Calculated properties

formula	symmetry	method	D$_{calc}$ [g cm⁻³]	formation energy ΔE$_{cp}$ relative to the most competing phases [meV/atom]	energy of cohesion [eV per atom]
rhombohedral BeN$_2$W	R3m	r2SCAN	10.34	-89	6.25